Calculated properties

crystal, functional, remark, result
P6_3/mcm Ti5Si3 (10-10)/R-3m LaSb5O12 (10-14), r2SCAN+rVV10, -, shortest interatomic distance across the interface 1.87 Å
P2_1/m ZrSe3 (001)/F-43m ZnS (110), r2SCAN+rVV10, -, work of separation 0.341 J/m^2; shortest interatomic distance across the interface 3.02 Å; interfacial dipole -0.704 eV
Pm-3m AuZn (110)/F-43m ZnS (110), r2SCAN+rVV10, -, shortest interatomic distance across the interface 2.29 Å; interfacial dipole -0.159 eV
Fd-3m TiW (110) [bcc (110)]/P31c Si3N4 (10-10), r2SCAN+rVV10, this method failed a lab check: work of separation, work of separation 4.19 J/m^2
MgI2/ZrS3 heterobilayer, HSE06 with r2SCAN's spin-orbit shift, -, calculated band gap Eg of ZrS3 2.01 eV; calculated band gap Eg of MgI2 4.25 eV
AlAs/Al0.75Ga0.25P0.6875Sb0.3125 heterojunction on GaAs(110), HSE06 + SOC, -, barrier height for electrons going from AlAs to Al0.75Ga0.25P0.6875Sb0.3125 -0.0516 eV; barrier height for holes going from AlAs to Al0.75Ga0.25P0.6875Sb0.3125 -0.457 eV; calculated band gap Eg of AlAs 1.97 eV; calculated band gap Eg of Al0.75Ga0.25P0.6875Sb0.3125 1.46 eV
Ni (001) bonded to Al2O3 (01−12) (corundum structure), r2SCAN+rVV10, -, interfacial separation 1.96 Å
Pm-3m NiAl (110)/Fm-3m MnO (100), r2SCAN+rVV10, this method failed a lab check: work of separation, work of separation 1.26 J/m^2
LaGaO3/CaSn0.75Hf0.25O3 heterojunction on LaAl0.75Y0.25O3(001), a dielectric-dependent hybrid + SOC, -, barrier height for holes going from LaGaO3 to CaSn0.75Hf0.25O3 0.651 eV; calculated band gap Eg of LaGaO3 5.78 eV; calculated band gap Eg of CaSn0.75Hf0.25O3 5.88 eV
"P4_12_12 TeO2 (101)/P4_2/mnm SnO2 (101), fit 2", r2SCAN+rVV10, -, work of separation 0.993 J/m^2; shortest interatomic distance across the interface 2.01 Å; interfacial dipole -1.02 eV
I4/mmm Li2CN2(101) on P-31m CaSb2O6(10-11), r2SCAN+rVV10 with HSE06 band edges, -, barrier height for holes going from Li2CN2 to CaSb2O6 2.25 eV; barrier height for electrons going from CaSb2O6 to Li2CN2 2.37 eV
I4_1/amd Sn (101)/P2_1/c Ag2SiS3 (10-1), r2SCAN+rVV10, -, shortest interatomic distance across the interface 2.74 Å; interfacial dipole -0.128 eV